Calculated properties

## Zr8C3N2(110) surface (No. 12), 16.7 Å slab
LDA results
remark: doubtful: it includes the strain energy of another functional's geometry
surface energy: 2.50 J/m2

## Ba2TiNbO6 (No. 225), neutral native Ba interstitial (Ba_i), 30-atom supercell, referenced to the pure elements
PET-OMat-S (machine-learned potential) results
defect formation energy: 10.73 eV